Calculated properties

Calculations on Hf3Ti3Mo2WCu3 in Imm2 with r2SCAN yield a mean bond length at the W site for 8-fold coordination of 2.764 angstrom.